{"compound": "POF3(a) → PF3(a) + O(a) on the Rh(111) facet", "method": "r²SCAN+rVV10//rev-vdW-DF2", "remark": "the same calculation in rev-vdW-DF2 missed its lab check; the slab's lower magnetic state isn't used", "intrinsic activation energy of the surface step, from the adsorbed reactant [eV]": 0.17, "energy of the activated complex relative to the reactant in the gas phase [eV]": -0.53}
{"compound": "aqueous cleavage of the Ge-Ge bond of GeH3-GeH3 (a cluster model of germanium) by HF", "system": "3 further explicit waters, etchant at 1 mol/L, direct path with no adduct", "method": "ωB97M-V/SMD//B3LYP-D4", "remark": "this method missed its lab check; ωB97M-V's barriers for Ge and SiGe are far above those from measured etch rates", "gas-phase electronic component of the free-energy barrier at 25 °C [kJ/mol]": 159.8, "implicit solvation contribution to the free energy barrier at 25 °C [kJ/mol]": -36.0, "zero-point correction to the Gibbs free energy barrier at 25 °C [kJ/mol]": -8.8, "thermal enthalpy component of the free energy barrier at 25 °C [kJ/mol]": 3.5, "−TΔS contribution to ΔG‡ at 25 °C [kJ/mol]": 37.7}
{"compound": "anatase-type TiO2 containing 2 interstitial H and 2 Ti-site Ga for every 8 formula units", "system": "lowest arrangement found, stress-free, space group P21, the ideal anatase cell's axes a ≤ b, single domain at 0 K and fixed strain", "method": "r²SCAN+rVV10 with PBEsol's Born charges and ε∞", "remark": "this method missed its lab check", "secant permittivity along b between ±1 MV/cm": 44.2, "induced polarization ΔP_b at 1 MV/cm (E ∥ b, polarity with the weaker response) [μC cm⁻²]": 3.76, "W_st (1 MV/cm, E ∥ b, stiffer sense) [J/cm³]": 1.85, "induced polarization along b at 1 MV/cm for the field polarity with the larger response [μC cm⁻²]": 3.88, "stored energy density at 1 MV/cm along the b axis for the softer field polarity [J/cm³]": 1.94}
{"compound": "Si at the coincidence-site interface formed by Ru(0001) and wurtzite-type AlN(000-1) with N termination", "system": "one solute atom per 0.76 nm², matched at 4:3 surface cells, rotated by 30°, AlN strained by 0.5% and 0.5%", "method": "DFT-PBEsol", "remark": "not checked against measurements; an idealized interface, with no sites tried inside the AlN", "segregation energy at the preferred site with respect to the substitutional position in bulk Ru (negative = exothermic) [eV]": -0.76}
{"compound": "wurtzite BeO", "space_group": "P63mc", "system": "Mo_i", "method": "DFT-HSE06", "remark": "a lower state may be missing; less sure for a partly filled d or f shell; the host's gap may be too narrow; this method missed its lab check", "charge-state transition level (3+/2+) referenced to the VBM [eV]": 3.70, "charge-state transition level (3+/2+) under the CBM [eV]": 5.87, "charge-state transition level (2+/+) referenced to the VBM [eV]": 4.60, "charge-state transition level (2+/+) under the CBM [eV]": 4.97, "charge-state transition level (+/0) referenced to the VBM [eV]": 6.11, "donor ionization energy (+/0) [eV]": 3.45}
{"compound": "interstitial oxygen in amorphous indium gallium oxide (In:Ga = 3:1)", "system": "at a site where it rests at charge 0 as a peroxide ion, with O bonded to In at 2.20 Å, In at 2.24 Å, and O bonded to Ga at 1.89 Å, In at 2.14 Å", "method": "DFT-HSE06", "remark": "a learned potential made the glass; not checked against measurements, and a related check on crystals missed; a single hole may be bound too weakly; one site in one model", "charge-state transition level (0/-) under the CBM [eV]": 0.30, "charge-state transition level (-/2-) under the CBM [eV]": 0.81, "acceptor ionization energy (0/-) [eV]": 1.96, "charge-state transition level (-/2-) referenced to the VBM [eV]": 1.45}
{"compound": "gaseous WMe5⁻", "system": "triplet, anion of: pentamethyltungsten", "method": "ωB97X-D3(BJ)", "shortest centre–ligand W–C bond distance [Å]": 2.137, "longest W–C distance from the central atom to a ligand [Å]": 2.264, "C-W-C bond angle (min.) [°]": 90, "maximum bond angle θ(C-W-C) [°]": 180}
{"compound": "12.5% Ge-substituted polar orthorhombic ZrO2 (Pca21) with layer-by-layer dopant filling of adjacent cation planes normal to a", "system": "stress-free, Zr28Ge4O64 cell", "method": "r²SCAN+rVV10", "orientationally averaged static dielectric constant, clamped cell": 24.9, "static relative permittivity ε_r along the long axis a at constant strain": 20.2, "static dielectric constant along b at fixed strain": 25.8, "κ along the polar axis c (static, fixed strain)": 28.6}
{"compound": "zinc-blende GaP", "space_group": "F-43m", "system": "Si_P, with the pure elements as reservoirs", "method": "rev-vdW-DF2 with HSE06 band edges", "remark": "not checked against measurements", "energy of defect formation with the Fermi level at the gap centre [eV]": 1.25, "favored charge state for the Fermi level at the gap center [e]": -1}
{"compound": "2H-MoS2", "space_group": "P63/mmc", "system": "C on S's site next to interstitial H, 2H polytype, at the measured lattice, charge -1, C3v symmetry, atom: the defect's C, with 1 H and 3 Mo as neighbours", "method": "DFT-r2SCAN", "Einstein frequency along the stiffest axis (all other atoms fixed) [cm-1]": 1048, "Einstein-oscillator wavenumber ν̃_E for one atom vibrating along its second-stiffest axis in an otherwise rigid lattice [cm-1]": 574, "Einstein-oscillator wavenumber ν̃_E for one atom vibrating along its axis of smallest force constant in an otherwise rigid lattice [cm-1]": 570}
{"compound": "H-covered Si(001)-2×1, strained by +3.0% in its plane", "system": "reaction GeH4(g) + H* → GeH3* + H2(g) (exchange with a surface group; the two bonds swap partners) at a surface Si atom, 2.51 nm² cell", "method": "rev-vdW-DF2//r²SCAN+rVV10", "remark": "not checked against measurements; a lower path may exist", "E_a from the adsorbed state [eV]": 2.34, "transition-state energy relative to the separated reactants [eV]": 2.12, "reverse barrier from the adsorbed products [eV]": 2.45, "ΔE‡_overall, largest rise from any state to a subsequent one, desorption step included [eV]": 2.34}
{"compound": "orthorhombic ScPdZn", "space_group": "Cmcm", "system": "r2SCAN structure, axes a < c < b", "method": "DFT-HSE06", "Sharvin conductance per unit area through the (001) plane [×10¹⁵ S/m²]": 0.591, "Sharvin conductance per unit area through the (100) plane [×10¹⁵ S/m²]": 0.691, "Sharvin conductance per unit area through the (010) plane [×10¹⁵ S/m²]": 0.571, "Sharvin conductance per unit area through the (110) plane [×10¹⁵ S/m²]": 0.680, "Sharvin conductance per unit area through the (101) plane [×10¹⁵ S/m²]": 0.616, "Sharvin conductance per unit area through the (011) plane [×10¹⁵ S/m²]": 0.556}
{"compound": "indium-doped 4H-SiC (P6_3mc) containing 3.0×10²¹ cm⁻³ of substitutional In_Si (6.25% of that sublattice)", "system": "periodic array of neutral dopants, site beside 4 C (hexagonal), at the undoped r2SCAN lattice, site symmetry 3m, no spin-orbit coupling", "method": "HSE06 on r²SCAN geometries", "remark": "not checked against measurements; another form is close in energy, and other methods may prefer it; its carriers are neither clearly free nor bound; the valence band edge is ill-defined", "calculated minority-spin in-gap impurity band centroid above the valence band edge [eV]": 0.71, "calculated minority-spin in-gap impurity band minimum (energy above the VBM) [eV]": -0.04, "calculated highest energy of the dopant-induced gap band in the minority spin channel with respect to the VBM [eV]": 1.20, "occupancy of the minority-spin in-gap impurity band [%]": 22, "In character of the minority-spin in-gap impurity band [%]": 22, "proportion of the impurity-induced minority-spin gap states on the indium atom's nearest neighbours [%]": 54}
{"compound": "the gas-phase dissociation Mo(NtBu)2(OH)2 → Mo(NtBu)(OH)2 + NtBu", "method": "B2GP-PLYP-D3(BJ)//ωB97X-D3(BJ)", "remark": "not checked against measurements; a ground state's spin is unsure", "bond dissociation energy D_0 [eV]": 5.06}
{"compound": "cyclo[CH2CH2CH2CH2CH2CH2] adsorbed on W(110)", "method": "rev-vdW-DF2", "change in zero-point vibrational energy (ZPVE) upon adsorption [eV]": -0.08, "net atoms-in-molecules (AIM) charge of the adsorbate [e]": -0.03, "ΔΦ (after minus before adsorption) at one adsorbate per 1.14 nm² [eV]": -0.77, "highest harmonic vibrational frequency of the adsorbate [cm-1]": 2976}
{"compound": "Si2N2O", "space_group": "Cmc21", "system": "Ti on Si's site, charge -2, spin 1, about C1 symmetry, nucleus: O with 1 Si at 1.57 Å and 1 Ti at 1.91 Å, 1.91 Å from the atom with the most spin", "method": "DFT-HSE06", "remark": "this charge is never the stable one; the ground state is unsure", "N_p↑ − N_p↓ in the atom's PAW sphere [electrons]": -0.006}
{"compound": "reaction Si(OH)3-OHf(OH)3 + OH⁻ (aqueous Si–O cleavage, Hf silicate cluster model)", "system": "3 further explicit waters, etchant at 1 mol/L, associative path", "method": "ωB97M-V/C-PCM//B3LYP-D4", "remark": "this method missed its lab check; the metal has fewer neighbors than in many solids, so may react far more easily than its film; the metal may hold too few waters; forms with a further bridge, which can be much lower, were left out", "ΔG‡ at 25 °C (maximum rise in G from the reactants or any prior minimum) [kJ/mol]": 80.8, "log₁₀(k_TST/s⁻¹) per bond (25 °C, [etchant] = 1 M)": -1.4}
{"compound": "Cl substituting for Mo at the coincidence interface of tetragonal MoSi2(110) with bcc Ta(110)", "system": "one solute atom per 1.06 nm², matched at 3:7 surface cells, rotated by 24.7°, Ta strained by 1.4% and -3.1%", "method": "RPBE", "remark": "the same calculation in r2SCAN missed its lab check; an idealized interface, with no sites tried inside the Ta; a lower, rearranged form isn't counted; the conductor would break within itself first", "Rice-Wang embrittlement energy per solute atom, signed negative for embrittlers and positive for cohesion enhancers, solute ending up on the Ta fracture surface [eV]": -5.12}
{"compound": "AlF3 in its bulk form", "space_group": "R-3c", "system": "etch reaction AlF3(s) + 2 HI(g) → AlFI2(g) + 2 HF(g)", "method": "rev-vdW-DF2//r²SCAN+rVV10", "remark": "only r2SCAN+rVV10 has a lab check's verdict", "overall reaction energy per removed atom [eV]": 3.52}
{"compound": "gas-phase ion-pair formation e⁻ + Rh(acac)(chd) → Rh(chd)⁺ + acac⁻ + e⁻", "system": "acac: acetylacetonato, chd: 1,3-cyclohexadiene", "method": "ωB97M-V//ωB97X-D3(BJ)", "remark": "not checked against measurements", "0 K thermochemical limit for the reaction [eV]": 7.51}
{"compound": "baddeleyite-type HfO2", "system": "Ti_i", "method": "DD-RSH-CAM", "Ti–O nearest-neighbour bond length for charge -2 [Å]": 2.06}
{"compound": "tetragonal polymorph of ZrO2 (P42/nmc) with 12.5% of its cation sites taken by Y and 12.5% by Ta", "system": "stress-free, one quasi-random Zr24Y4Ta4O64 cell", "method": "DFT-r2SCAN", "remark": "the same calculation in r2SCAN+rVV10 missed its lab check", "orientationally averaged static dielectric constant, clamped cell": 38.7, "minimum principal value of the static relative permittivity tensor at fixed strain": 23.2, "intermediate principal static dielectric constant at constant strain": 45.7, "maximum principal value of the clamped static dielectric tensor (constant strain)": 47.3}
{"compound": "(101)-oriented α-cristobalite SiO2 with 4.9 × 10¹⁴ single ≡Si-OH groups per cm²", "system": "ordered monolayer of the silanetriol C11H26O3Si (O-H* + R-Si(OH)3 → O-Si(OH)2R* + H2O, R = undecyl), 2.45 molecules per nm², 1 per cell", "method": "BEEF-vdW on rev-vdW-DF2 geometries", "remark": "this kind of calculation missed its lab check; such changes were mostly too negative; the silanes aren't cross-linked", "Φ_coated − Φ_uncoated (step in E_vac at zero band bending) [eV]": -0.03}
{"compound": "I detachment step Al(N(CH3)2)2I(ad) → Al(N(CH3)2)2(ad) + I(ad) on the Al-terminated theta-CuAl2(001) slab", "method": "rev-vdW-DF2", "remark": "this method missed its lab check", "intrinsic activation energy of the surface step, from the adsorbed reactant [eV]": 0.67, "energy of the activated complex relative to the reactant in the gas phase [eV]": -2.18}